DFT results

Sr3Mo2N6 in Imm2, #44 / r2SCAN / average net Bader charge per Sr atom 1.53 e / average net Bader charge per Mo atom 2.13 e / average net Bader charge per N atom -1.48 e
Ti10Ga3Sb3 in P-62m / r2SCAN / reflectance at 450 nm 41 % / reflectance at 550 nm 52 % / reflectance at 633 nm 57 % / reflectance at 650 nm 56 %